With optB88-vdW//rev-vdW-DF2, we obtain for MoCl adsorbed on the Mo (110) facet (remark: the same calculation in rev-vdW-DF2 missed its lab check) a formation energy relative to Mo(s), HCl(g) and H₂(g) of -0.87 eV. With RPBE//rev-vdW-DF2, we obtain for CHCHCHCCH adsorbed on Ru(10-11) (remark: the same calculation in rev-vdW-DF2 missed its lab check) a ΔE_form (ref. CH₄(g) and H₂(g)) of 5.49 eV. Calculations on BF adsorbed on Ir(211) with r2SCAN+rVV10//rev-vdW-DF2 (remark: the same calculation in rev-vdW-DF2 missed its lab check) yield a formation energy taking BH₃(g), HF(g) and H₂(g) as reference states of -3.83 eV. With RPBE//rev-vdW-DF2, we obtain for O* on Rh(111) at an acac* precoverage of 1.3 nm⁻² (1.57 nm² cell, acac: acetylacetonate) (remark: the same calculation in rev-vdW-DF2 missed its lab check on clean surfaces) a ΔE_form (ref. H₂O(g) and H₂(g)) of 0.64 eV. Calculations on substitutional N at the O site in low-density amorphous InGaZnO₄ (ρ = 4.75 g/cm³) (O site with bonds to Ga (1.86, 1.89 Å) and In (2.23 Å) before defect formation, εF at the CBM, μ = ½E(N₂) and ½E(O₂)) with HISS (remark: a learned potential made the glass; not checked against measurements, and a related check on crystals missed; a single hole may be bound too weakly; one site in one model) yield an energy of formation for charge state 0 of 4.79 eV. With optB88-vdW//rev-vdW-DF2, we obtain for SiH3 adsorbed on Si-terminated C54-TiSi2(111) (remark: the same calculation in rev-vdW-DF2 missed its lab check) a ΔE_form (ref. SiH₄(g) and H₂(g)) of -0.35 eV. Calculations on Cl interstitial in an amorphous In-Zn mixed oxide (In:Zn = 1:5 by moles of metal) (site mean, EF set to the CBM, μ = ½E(Cl₂)) with r2SCAN meta-GGA (remark: a learned potential made the glass; not checked against measurements) yield an energy of formation for charge state -1 of -0.83 eV. Calculations on F on O's site in amorphous In-Ga oxide (In:Ga = 2:1) (at an O site originally bonded to Ga at 1.85 Å, In at 2.17 Å, In at 2.18 Å, Ga at 2.23 Å, Fermi level at the conduction band minimum, against ½F2 and ½O2) with HISS (remark: a learned potential made the glass; not checked against measurements; one site in one model) yield an energy of formation for charge state +1 of -0.40 eV and an energy of formation for charge state -1 of 0.86 eV. Calculations on extra O atom at an interstitial site near the amorphous HfO₂/amorphous InGaZnO₄ interface (0.5 Å into the amorphous HfO2 from interface 1, bonded to 1 Hf + 1 O + 1 Zn at charge 0, bonded to 1 Hf + 1 In + 1 Zn at charge -2, Fermi level at the VBM of amorphous InGaZnO4, against O2 molecules) with HISS (remark: one site in one model; its depth differs with its charge; not checked against measurements) yield a formation energy for a defect charge of -1 of 3.46 eV. Calculations on interstitial O in a non-crystalline In-Ga-Zn mixed oxide (In:Ga:Zn = 5:1:6 by moles of metal) (peroxide dumbbell when relaxed at charge 0, O–Zn 2.04 Å and O–In 2.22 Å at one end, O–In 2.36/2.44/2.47 Å at the other, εF at CBM, vs. ½O₂) with HSE06 (relaxed in HSE06) (remark: a learned potential made the glass; not checked against measurements, and a related check on crystals missed; one site in one model; includes a lasting rearrangement of the glass) yield an energy of formation for charge state -1 of 0.46 eV and an energy of formation for charge state -2 of -0.81 eV. Calculations on CHC adsorbed on the mixed cobalt/silicon-terminated (100) face of CoSi already covered with 9.4 SiCl species per square nanometer (A = 1.17 nm²) with optB88-vdW//rev-vdW-DF2 (remark: the same calculation in rev-vdW-DF2 missed its lab check on clean surfaces; the layer rearranges into a higher form than its reference, and a lower one may exist) yield a ΔE_form (ref. CH₄(g) and H₂(g)) of 4.38 eV and a coverage-induced change in adsorption energy from the clean surface (positive if weaker) of 1.16 eV. With HSE06 hybrid DFT, we obtain for N on O's site in amorphous In-Ga oxide (In:Ga = 1:1) (at an O site originally bonded to Ga at 1.82 Å, Ga at 2.01 Å, In at 2.16 Å, In at 2.20 Å, Fermi level at the conduction band minimum, against ½N2 and ½O2) (remark: a learned potential made the glass; not checked against measurements, and a related check on crystals missed; a single hole may be bound too weakly; one site in one model) an energy of formation for charge state 0 of 4.79 eV. Calculations on CNH adsorbed on the W (110) facet with r2SCAN+rVV10//rev-vdW-DF2 (remark: the same calculation in rev-vdW-DF2 missed its lab check) yield a formation energy taking CH₄(g), NH₃(g) and H₂(g) as reference states of 0.32 eV. Calculations on an O vacancy near the interface of amorphous HfO2 on monolayer WSe2 (3.5 Å into the amorphous HfO2 from interface 2, at a site bonded to 4 Hf, Fermi level at the VBM of monolayer WSe2, against O2 molecules) with HISS (remark: one site in one model; a lower structure may be missing; not checked against measurements) yield a formation energy for a defect charge of +2 of 1.96 eV. Calculations on Ni(cyclo[CCHCHCHCH])Cp adsorbed on Ni(111) with optB88-vdW//rev-vdW-DF2 (remark: the same calculation in rev-vdW-DF2 missed its lab check) yield a formation energy relative to Ni(s), CH₄(g) and H₂(g) of 9.90 eV. With HSE06 hybrid DFT, we obtain for interstitial F in amorphous In-Ga-Zn oxide (In:Ga:Zn = 2:2:1) (at a site where it rests at charge -1 as a fluoride ion, with F bonded to In at 2.19 Å, In at 2.25 Å, In at 2.56 Å, Fermi level at the conduction band minimum, against ½F2) (remark: a learned potential made the glass; not checked against measurements; one site in one model; includes a lasting rearrangement of the glass) an energy of formation for charge state -1 of -3.39 eV. With r2SCAN+rVV10//rev-vdW-DF2, we obtain for atomic H adsorbed on Al-terminated θ-CuAl2(001) precovered with 5.5 Cl per nm² (A = 1.46 nm²) (remark: the same calculation in rev-vdW-DF2 missed its lab check on clean surfaces) a formation energy referenced to gas-phase H₂ of -0.18 eV and a coverage-induced change in adsorption energy from the clean surface (positive if weaker) of -0.10 eV. Calculations on adsorbed atomic H on Ni/Si-terminated, (111)-oriented NiSi predosed with Si to a coverage of 2.6 × 10¹⁴ adatoms/cm² (A = 1.16 nm²) with r2SCAN+rVV10//rev-vdW-DF2 (remark: the same calculation in rev-vdW-DF2 missed its lab check on clean surfaces) yield a formation energy referenced to gas-phase H₂ of -0.44 eV and a coverage-induced change in adsorption energy from the clean surface (positive if weaker) of 0.30 eV. Calculations on Ir(cyclo[CCH2CH2CHCHCH2CH2CH])(EtCp) adsorbed on Si-terminated IrSi(011) (axes b < a < c) with r2SCAN+rVV10//rev-vdW-DF2 (remark: the same calculation in rev-vdW-DF2 missed its lab check) yield a formation energy relative to Ir(s), CH₄(g) and H₂(g) of 14.95 eV. Calculations on Ti(CH3CH(CH3)OH)N adsorbed on N/Ti-terminated TiN(100) with RPBE//rev-vdW-DF2 (remark: the same calculation in rev-vdW-DF2 missed its lab check) yield a reaction energy of formation from solid titanium and the gases CH₄, H₂O, NH₃ and H₂ of 3.43 eV.